First-principles data

gaseous ZrCpCl3⁻, doublet, anion of: trichloro(cyclopentadienyl)zirconium; ωB97X-D3(BJ); shortest Zr-C distance (center to ligand): 2.390 Å; longest Zr-C distance (center to ligand): 2.560 Å; Zr-Cl distance (center to ligand): 2.472 Å; smallest Cl-Zr-Cl angle: 98 degrees; largest Cl-Zr-Cl angle: 109 degrees; smallest Cl-Zr-Cp angle: 109 degrees
gaseous [Zr(iPr)4]2; PBE0-D3(BJ); shortest Zr-C distance (centre to ligand): 2.233 Å; longest Zr-C distance (centre to ligand): 2.248 Å; intrinsic atomic orbital charge on the central Zr: 1.40 e; Bader charge on the central Zr: 2.14 e; distance between the two central atoms: 4.970 Å